Relaxed structures from a DFT study of Sn on Al's site at the threading edge (a-type) dislocation in AlN (P63mc)

They can include metastable forms and reference structures, such as a clean host or a free molecule. Learned potentials proposed many of the starting structures, and made any amorphous part.

The defect in the perfect supercell (Al335N336Sn, charge -1), relaxed in r2SCAN:
672
Lattice="17.088 -18.8346 0 20.1949 18.8346 0 0 0 9.9566" pbc="T T T"
Sn 17.087 -17.041 0.052
N 15.55 -14.348 1.872
N 18.627 -14.348 1.872
N 21.751 -14.348 1.878
N 10.87 -11.657 1.882
N 13.973 -11.65 1.879
N 23.307 -11.656 1.882
N 17.088 -11.648 1.878
N 20.204 -11.65 1.879
N 9.319 -8.968 1.883
N 12.423 -8.962 1.882
N 15.533 -8.963 1.882
N 18.644 -8.962 1.882
N 21.754 -8.962 1.883
N 24.858 -8.966 1.884
N 7.768 -6.28 1.883
N 10.873 -6.275 1.883
N 13.981 -6.274 1.883
N 17.089 -6.274 1.883
N 20.197 -6.274 1.884
N 23.304 -6.274 1.884
N 26.409 -6.278 1.884
N 29.515 -6.281 1.884
N 6.217 -3.591 1.882
N 9.323 -3.587 1.883
N 12.429 -3.586 1.884
N 15.535 -3.585 1.884
N 18.642 -3.585 1.885
N 21.749 -3.585 1.885
N 24.855 -3.586 1.884
N 27.96 -3.588 1.883
N 31.065 -3.592 1.882
N 1.562 -0.885 1.872
N 4.669 -0.902 1.878
N 7.773 -0.897 1.882
N 10.878 -0.896 1.884
N 13.983 -0.896 1.885
N 17.089 -0.896 1.885
N 20.195 -0.896 1.885
N 23.3 -0.896 1.885
N 26.405 -0.897 1.884
N 29.51 -0.898 1.882
N 32.614 -0.902 1.878
N 35.721 -0.885 1.872
N 3.101 1.781 1.872
N 6.226 1.798 1.879
N 9.329 1.795 1.883
N 12.433 1.795 1.884
N 15.537 1.794 1.885
N 18.642 1.794 1.885
N 21.746 1.794 1.885
N 24.851 1.794 1.884
N 27.954 1.795 1.883
N 31.057 1.797 1.879
N 34.182 1.78 1.872
N 7.773 4.487 1.882
N 10.878 4.485 1.884
N 13.984 4.484 1.885
N 17.089 4.483 1.885
N 20.194 4.483 1.885
N 23.299 4.484 1.885
N 26.405 4.485 1.884
N 29.511 4.486 1.882
N 32.62 4.486 1.878
N 9.325 7.177 1.884
N 12.43 7.174 1.884
N 15.535 7.173 1.885
N 18.641 7.172 1.885
N 21.747 7.172 1.884
N 24.853 7.173 1.884
N 27.959 7.175 1.883
N 10.876 9.865 1.884
N 13.981 9.862 1.884
N 17.088 9.861 1.884
N 20.194 9.861 1.884
N 23.301 9.862 1.884
N 26.408 9.863 1.883
N 15.532 12.548 1.883
N 24.857 12.549 1.882
N 18.641 12.55 1.882
N 21.748 12.55 1.882
N 17.085 15.234 1.879
N 20.195 15.244 1.878
N 23.305 15.235 1.879
Al 13.995 -15.255 2.453
Al 20.182 -15.254 2.453
Al 12.428 -12.558 2.47
Al 15.533 -12.552 2.462
Al 18.644 -12.552 2.462
Al 21.749 -12.557 2.47
Al 10.874 -9.865 2.472
Al 13.979 -9.862 2.471
Al 17.088 -9.863 2.472
Al 20.198 -9.861 2.471
Al 23.303 -9.865 2.472
Al 26.409 -9.866 2.473
Al 9.321 -7.175 2.473
Al 12.426 -7.172 2.473
Al 15.534 -7.173 2.473
Al 18.642 -7.173 2.473
Al 21.75 -7.172 2.473
Al 24.856 -7.174 2.473
Al 27.962 -7.176 2.473
Al 4.662 -4.488 2.471
Al 7.768 -4.485 2.472
Al 10.874 -4.483 2.473
Al 13.981 -4.483 2.474
Al 17.088 -4.483 2.474
Al 20.195 -4.483 2.474
Al 23.303 -4.483 2.474
Al 26.409 -4.484 2.473
Al 29.515 -4.486 2.473
Al 3.109 -1.797 2.462
Al 6.216 -1.794 2.472
Al 9.322 -1.793 2.472
Al 12.429 -1.793 2.474
Al 15.535 -1.793 2.474
Al 18.642 -1.793 2.474
Al 21.748 -1.793 2.474
Al 24.855 -1.793 2.474
Al 27.961 -1.794 2.473
Al 31.067 -1.795 2.472
Al 34.174 -1.797 2.462
Al 4.665 0.897 2.462
Al 7.772 0.898 2.471
Al 10.877 0.897 2.473
Al 13.983 0.897 2.474
Al 17.089 0.897 2.475
Al 20.195 0.897 2.475
Al 23.3 0.897 2.474
Al 26.406 0.897 2.473
Al 29.511 0.897 2.471
Al 32.618 0.896 2.462
Al 6.213 3.589 2.47
Al 9.322 3.588 2.472
Al 12.429 3.588 2.474
Al 15.535 3.587 2.474
Al 18.642 3.587 2.475
Al 21.748 3.587 2.474
Al 24.854 3.588 2.474
Al 27.961 3.588 2.472
Al 31.071 3.588 2.47
Al 7.768 6.279 2.472
Al 10.875 6.278 2.473
Al 13.982 6.277 2.474
Al 17.088 6.277 2.474
Al 20.195 6.277 2.474
Al 23.301 6.278 2.474
Al 26.408 6.278 2.473
Al 29.515 6.278 2.472
Al 12.427 8.967 2.474
Al 15.535 8.967 2.474
Al 18.642 8.967 2.473
Al 21.748 8.968 2.473
Al 24.855 8.968 2.473
Al 27.962 8.968 2.473
Al 13.98 11.657 2.473
Al 17.088 11.658 2.472
Al 20.195 11.658 2.472
Al 23.302 11.658 2.472
Al 26.41 11.657 2.473
Al 15.533 14.346 2.471
Al 18.643 14.35 2.47
Al 21.747 14.351 2.47
Al 20.195 17.056 2.453
Al 17.088 -15.217 2.595
Al 1.579 0.882 2.595
Al 35.704 0.882 2.594
N 17.089 -17.04 2.763
N 13.97 -15.24 4.351
N 20.207 -15.24 4.352
N 12.42 -12.549 4.369
N 15.517 -12.517 4.358
N 18.66 -12.517 4.358
N 21.757 -12.548 4.37
N 10.871 -9.861 4.371
N 17.089 -9.853 4.371
N 23.306 -9.86 4.372
N 26.411 -9.865 4.373
N 13.974 -9.848 4.37
N 20.203 -9.848 4.37
N 9.322 -7.174 4.372
N 12.426 -7.167 4.372
N 15.535 -7.168 4.372
N 18.643 -7.167 4.372
N 21.752 -7.167 4.372
N 24.856 -7.173 4.373
N 27.961 -7.176 4.373
N 4.671 -4.499 4.37
N 7.772 -4.487 4.372
N 10.876 -4.482 4.373
N 13.982 -4.481 4.373
N 17.089 -4.48 4.373
N 20.196 -4.48 4.373
N 23.302 -4.481 4.373
N 26.407 -4.484 4.373
N 29.511 -4.488 4.372
N 3.131 -1.829 4.358
N 6.224 -1.799 4.371
N 9.327 -1.794 4.372
N 12.431 -1.793 4.373
N 15.536 -1.792 4.374
N 18.642 -1.792 4.374
N 21.747 -1.792 4.374
N 24.852 -1.793 4.373
N 27.956 -1.796 4.372
N 31.059 -1.8 4.371
N 34.151 -1.829 4.358
N 4.703 0.894 4.358
N 7.786 0.896 4.37
N 10.883 0.897 4.373
N 13.985 0.897 4.374
N 17.089 0.897 4.374
N 20.194 0.897 4.374
N 23.298 0.897 4.374
N 26.4 0.896 4.373
N 29.497 0.895 4.37
N 32.58 0.893 4.358
N 6.225 3.591 4.37
N 9.328 3.589 4.372
N 12.432 3.588 4.373
N 15.536 3.587 4.374
N 18.642 3.587 4.374
N 21.747 3.587 4.374
N 24.852 3.587 4.373
N 27.956 3.588 4.372
N 31.059 3.59 4.369
N 7.773 6.282 4.372
N 10.877 6.278 4.373
N 13.982 6.277 4.374
N 17.088 6.276 4.374
N 20.194 6.276 4.374
N 23.3 6.277 4.373
N 26.406 6.278 4.373
N 29.511 6.28 4.371
N 12.427 8.966 4.373
N 15.534 8.965 4.373
N 18.641 8.964 4.373
N 21.748 8.965 4.373
N 24.855 8.966 4.373
N 27.962 8.968 4.372
N 13.977 11.652 4.372
N 17.086 11.652 4.372
N 20.195 11.652 4.372
N 23.303 11.653 4.372
N 26.412 11.653 4.372
N 15.524 14.334 4.37
N 18.639 14.339 4.37
N 21.751 14.339 4.369
N 20.195 17.027 4.351
N 17.088 -15.097 4.493
N 1.683 0.822 4.493
N 35.6 0.822 4.492
Al 17.088 -17.04 4.737
Al 15.502 -14.306 4.973
Al 18.675 -14.306 4.973
Al 21.752 -14.347 4.955
Al 10.871 -11.657 4.96
Al 17.088 -11.658 4.954
Al 23.306 -11.657 4.961
Al 13.972 -11.643 4.959
Al 20.204 -11.643 4.959
Al 9.32 -8.968 4.962
Al 12.423 -8.962 4.961
Al 15.534 -8.965 4.96
Al 18.643 -8.965 4.96
Al 21.753 -8.961 4.962
Al 24.857 -8.967 4.962
Al 7.768 -6.279 4.962
Al 10.873 -6.275 4.962
Al 13.981 -6.276 4.962
Al 17.088 -6.276 4.962
Al 20.196 -6.276 4.962
Al 23.304 -6.275 4.963
Al 26.409 -6.278 4.963
Al 29.515 -6.28 4.962
Al 6.216 -3.589 4.96
Al 9.321 -3.587 4.961
Al 12.428 -3.586 4.962
Al 15.535 -3.586 4.963
Al 18.642 -3.586 4.963
Al 21.749 -3.586 4.963
Al 24.856 -3.586 4.963
Al 27.961 -3.588 4.962
Al 31.067 -3.59 4.96
Al 1.575 -0.947 4.973
Al 4.661 -0.897 4.954
Al 7.77 -0.897 4.96
Al 10.876 -0.896 4.962
Al 13.982 -0.896 4.963
Al 17.089 -0.897 4.963
Al 20.195 -0.896 4.964
Al 23.301 -0.896 4.963
Al 26.407 -0.897 4.962
Al 29.513 -0.897 4.96
Al 32.622 -0.898 4.954
Al 35.708 -0.948 4.973
Al 3.162 1.801 4.973
Al 6.232 1.794 4.959
Al 9.329 1.795 4.962
Al 12.432 1.794 4.963
Al 15.536 1.794 4.964
Al 18.642 1.794 4.964
Al 21.747 1.794 4.964
Al 24.852 1.794 4.963
Al 27.954 1.794 4.962
Al 31.051 1.794 4.959
Al 34.122 1.801 4.973
Al 7.771 4.487 4.961
Al 10.877 4.485 4.963
Al 13.983 4.484 4.963
Al 17.089 4.484 4.964
Al 20.195 4.484 4.964
Al 23.301 4.484 4.963
Al 26.407 4.485 4.962
Al 29.512 4.486 4.961
Al 32.619 4.487 4.955
Al 9.323 7.176 4.962
Al 12.428 7.174 4.963
Al 15.535 7.174 4.963
Al 18.641 7.174 4.963
Al 21.748 7.174 4.963
Al 24.854 7.174 4.963
Al 27.961 7.175 4.962
Al 10.875 9.865 4.963
Al 13.98 9.862 4.963
Al 17.088 9.863 4.963
Al 20.195 9.863 4.962
Al 23.302 9.863 4.962
Al 26.409 9.863 4.962
Al 15.531 12.549 4.962
Al 24.858 12.549 4.961
Al 18.641 12.552 4.961
Al 21.749 12.552 4.961
Al 17.079 15.231 4.959
Al 20.195 15.242 4.955
Al 23.311 15.231 4.959
N 17.088 -17.041 6.772
N 15.482 -14.316 6.847
N 18.694 -14.316 6.847
N 1.556 -0.959 6.847
N 35.727 -0.959 6.846
N 3.162 1.823 6.847
N 34.121 1.823 6.846
N 21.768 -14.338 6.857
N 10.866 -11.653 6.86
N 17.088 -11.654 6.858
N 23.311 -11.652 6.86
N 13.97 -11.642 6.859
N 20.206 -11.642 6.859
N 9.318 -8.966 6.861
N 12.422 -8.96 6.861
N 15.533 -8.961 6.86
N 18.644 -8.961 6.86
N 21.755 -8.959 6.861
N 24.86 -8.965 6.862
N 7.768 -6.279 6.861
N 10.873 -6.274 6.862
N 13.981 -6.274 6.862
N 17.089 -6.273 6.862
N 20.197 -6.273 6.862
N 23.305 -6.274 6.862
N 26.409 -6.277 6.862
N 29.514 -6.281 6.862
N 6.218 -3.591 6.86
N 9.323 -3.587 6.861
N 12.429 -3.586 6.862
N 15.536 -3.585 6.863
N 18.642 -3.585 6.863
N 21.749 -3.585 6.863
N 24.855 -3.586 6.863
N 27.96 -3.589 6.862
N 31.065 -3.593 6.86
N 4.665 -0.899 6.858
N 7.774 -0.897 6.86
N 10.879 -0.896 6.862
N 13.984 -0.896 6.863
N 17.089 -0.896 6.863
N 20.195 -0.896 6.863
N 23.3 -0.896 6.863
N 26.405 -0.897 6.862
N 29.509 -0.899 6.86
N 32.618 -0.9 6.858
N 6.234 1.796 6.859
N 9.332 1.795 6.861
N 12.434 1.794 6.863
N 15.537 1.794 6.863
N 18.642 1.794 6.864
N 21.746 1.794 6.863
N 24.85 1.794 6.863
N 27.951 1.795 6.861
N 31.049 1.794 6.859
N 7.778 4.488 6.86
N 10.88 4.485 6.862
N 13.984 4.484 6.863
N 17.089 4.483 6.863
N 20.194 4.483 6.863
N 23.299 4.484 6.863
N 26.403 4.485 6.862
N 29.505 4.487 6.86
N 32.604 4.495 6.857
N 9.326 7.177 6.862
N 12.43 7.174 6.863
N 15.535 7.172 6.863
N 18.641 7.172 6.863
N 21.747 7.172 6.863
N 24.853 7.173 6.862
N 27.958 7.176 6.861
N 10.876 9.865 6.862
N 13.98 9.861 6.862
N 17.087 9.859 6.862
N 20.194 9.859 6.862
N 23.302 9.86 6.862
N 26.408 9.862 6.862
N 15.53 12.546 6.861
N 18.639 12.545 6.86
N 21.75 12.545 6.86
N 24.859 12.547 6.861
N 17.079 15.229 6.859
N 20.195 15.225 6.857
N 23.311 15.229 6.859
Al 17.088 -15.225 7.306
Al 1.572 0.886 7.306
Al 35.711 0.886 7.305
Al 12.424 -12.552 7.447
Al 21.753 -12.551 7.447
Al 13.977 -9.858 7.45
Al 17.088 -9.864 7.447
Al 4.665 -4.492 7.45
Al 6.215 -1.794 7.447
Al 31.068 -1.794 7.447
Al 6.22 3.589 7.447
Al 31.063 3.588 7.447
Al 7.77 6.28 7.45
Al 29.514 6.279 7.45
Al 20.195 11.656 7.45
Al 18.639 14.344 7.447
Al 21.751 14.344 7.447
Al 13.969 -15.24 7.451
Al 20.208 -15.239 7.451
Al 15.528 -12.547 7.454
Al 18.649 -12.547 7.454
Al 10.872 -9.863 7.45
Al 20.199 -9.857 7.45
Al 23.304 -9.862 7.451
Al 26.41 -9.865 7.452
Al 9.321 -7.174 7.451
Al 12.426 -7.171 7.451
Al 15.535 -7.172 7.451
Al 18.642 -7.172 7.451
Al 21.751 -7.17 7.452
Al 24.856 -7.173 7.452
Al 27.962 -7.176 7.452
Al 7.768 -4.485 7.45
Al 10.874 -4.482 7.451
Al 13.981 -4.483 7.452
Al 17.088 -4.483 7.452
Al 20.195 -4.483 7.452
Al 23.303 -4.482 7.452
Al 26.409 -4.484 7.452
Al 29.514 -4.486 7.451
Al 3.111 -1.804 7.454
Al 9.322 -1.793 7.451
Al 12.429 -1.793 7.452
Al 15.535 -1.793 7.452
Al 18.642 -1.793 7.453
Al 21.748 -1.793 7.453
Al 24.854 -1.793 7.452
Al 27.961 -1.794 7.451
Al 34.172 -1.805 7.454
Al 4.672 0.899 7.454
Al 7.776 0.897 7.45
Al 10.879 0.897 7.452
Al 13.984 0.897 7.452
Al 17.089 0.897 7.453
Al 20.194 0.897 7.453
Al 23.3 0.897 7.453
Al 26.404 0.897 7.452
Al 29.507 0.897 7.45
Al 32.611 0.899 7.454
Al 9.325 3.588 7.451
Al 12.43 3.587 7.452
Al 15.536 3.587 7.453
Al 18.642 3.587 7.453
Al 21.747 3.587 7.453
Al 24.853 3.588 7.452
Al 27.959 3.588 7.451
Al 10.875 6.278 7.452
Al 13.982 6.277 7.452
Al 17.088 6.277 7.453
Al 20.195 6.277 7.452
Al 23.301 6.277 7.452
Al 26.408 6.278 7.451
Al 12.427 8.967 7.452
Al 15.534 8.967 7.452
Al 18.641 8.967 7.452
Al 21.748 8.967 7.452
Al 24.855 8.967 7.451
Al 27.962 8.968 7.451
Al 13.979 11.655 7.452
Al 17.087 11.655 7.451
Al 23.303 11.656 7.45
Al 26.411 11.656 7.451
Al 15.53 14.343 7.45
Al 20.195 17.026 7.451
N 17.089 -15.05 9.168
N 1.724 0.799 9.168
N 35.558 0.798 9.166
N 12.421 -12.551 9.347
N 21.756 -12.55 9.348
N 17.089 -9.85 9.347
N 13.974 -9.849 9.349
N 20.203 -9.848 9.349
N 4.671 -4.499 9.349
N 6.227 -1.8 9.347
N 31.056 -1.801 9.347
N 7.786 0.896 9.349
N 29.497 0.895 9.349
N 6.223 3.591 9.348
N 31.06 3.59 9.347
N 7.773 6.281 9.35
N 29.511 6.28 9.35
N 20.195 11.652 9.35
N 15.524 14.335 9.349
N 18.64 14.34 9.348
N 21.75 14.34 9.348
N 13.976 -15.244 9.353
N 20.201 -15.243 9.353
N 15.519 -12.516 9.352
N 18.658 -12.516 9.352
N 10.871 -9.862 9.35
N 23.306 -9.861 9.351
N 26.411 -9.865 9.351
N 9.322 -7.175 9.351
N 12.426 -7.167 9.351
N 15.534 -7.167 9.35
N 18.643 -7.167 9.351
N 21.752 -7.167 9.351
N 24.856 -7.173 9.351
N 27.961 -7.177 9.351
N 7.772 -4.487 9.35
N 10.876 -4.482 9.351
N 13.982 -4.481 9.351
N 17.089 -4.48 9.352
N 20.196 -4.48 9.352
N 23.302 -4.481 9.352
N 26.406 -4.485 9.351
N 29.51 -4.489 9.35
N 3.133 -1.828 9.352
N 9.328 -1.794 9.35
N 12.431 -1.793 9.351
N 15.536 -1.792 9.352
N 18.642 -1.792 9.352
N 21.747 -1.792 9.352
N 24.852 -1.793 9.352
N 27.955 -1.796 9.351
N 34.15 -1.828 9.352
N 4.703 0.892 9.352
N 10.883 0.897 9.351
N 13.985 0.897 9.352
N 17.089 0.897 9.353
N 20.194 0.897 9.353
N 23.298 0.897 9.352
N 26.4 0.896 9.351
N 32.58 0.891 9.352
N 9.327 3.589 9.351
N 12.431 3.588 9.352
N 15.536 3.587 9.352
N 18.641 3.587 9.353
N 21.747 3.587 9.352
N 24.852 3.587 9.352
N 27.956 3.588 9.351
N 10.877 6.278 9.351
N 13.982 6.277 9.352
N 17.088 6.276 9.352
N 20.194 6.276 9.352
N 23.3 6.277 9.352
N 26.406 6.278 9.351
N 12.427 8.966 9.352
N 15.534 8.965 9.352
N 18.641 8.965 9.351
N 21.748 8.965 9.351
N 24.855 8.966 9.351
N 27.962 8.968 9.351
N 13.977 11.652 9.351
N 17.086 11.653 9.351
N 23.303 11.653 9.351
N 26.412 11.653 9.351
N 20.195 17.035 9.353
Al 15.54 -14.324 9.914
Al 18.637 -14.324 9.914
Al 21.749 -14.349 9.937
Al 10.872 -11.659 9.938
Al 23.305 -11.658 9.939
Al 13.971 -11.645 9.938
Al 17.088 -11.649 9.935
Al 20.206 -11.644 9.938
Al 9.32 -8.968 9.94
Al 12.424 -8.962 9.94
Al 15.534 -8.964 9.938
Al 18.643 -8.964 9.938
Al 21.753 -8.962 9.94
Al 24.857 -8.967 9.941
Al 7.768 -6.279 9.94
Al 10.873 -6.275 9.94
Al 13.981 -6.276 9.94
Al 17.088 -6.276 9.94
Al 20.196 -6.275 9.941
Al 23.304 -6.275 9.941
Al 26.409 -6.278 9.941
Al 29.515 -6.28 9.94
Al 6.216 -3.59 9.938
Al 9.322 -3.587 9.94
Al 12.428 -3.586 9.941
Al 15.535 -3.586 9.941
Al 18.642 -3.586 9.941
Al 21.749 -3.586 9.941
Al 24.856 -3.586 9.941
Al 27.961 -3.588 9.94
Al 31.067 -3.591 9.938
Al 1.578 -0.905 9.914
Al 4.669 -0.901 9.935
Al 7.771 -0.897 9.938
Al 10.877 -0.896 9.94
Al 13.983 -0.896 9.941
Al 17.089 -0.896 9.942
Al 20.195 -0.896 9.942
Al 23.301 -0.896 9.942
Al 26.407 -0.897 9.941
Al 29.512 -0.898 9.938
Al 32.614 -0.902 9.935
Al 35.705 -0.906 9.914
Al 3.127 1.777 9.914
Al 6.232 1.796 9.938
Al 9.329 1.795 9.94
Al 12.431 1.794 9.941
Al 15.536 1.794 9.942
Al 18.642 1.794 9.942
Al 21.747 1.794 9.942
Al 24.852 1.794 9.941
Al 27.954 1.794 9.94
Al 31.051 1.796 9.938
Al 34.156 1.776 9.914
Al 7.77 4.486 9.939
Al 10.876 4.485 9.941
Al 13.982 4.484 9.942
Al 17.089 4.484 9.942
Al 20.195 4.484 9.942
Al 23.301 4.484 9.942
Al 26.407 4.485 9.941
Al 29.514 4.486 9.939
Al 32.622 4.485 9.936
Al 9.322 7.176 9.94
Al 12.428 7.174 9.941
Al 15.535 7.174 9.942
Al 18.641 7.174 9.942
Al 21.748 7.174 9.941
Al 24.855 7.174 9.941
Al 27.961 7.175 9.94
Al 10.875 9.865 9.941
Al 13.98 9.862 9.941
Al 17.088 9.863 9.941
Al 20.195 9.863 9.94
Al 23.302 9.864 9.941
Al 26.409 9.863 9.94
Al 15.531 12.549 9.94
Al 24.858 12.549 9.94
Al 18.642 12.553 9.939
Al 21.748 12.553 9.939
Al 17.081 15.23 9.938
Al 20.195 15.246 9.936
Al 23.309 15.231 9.938
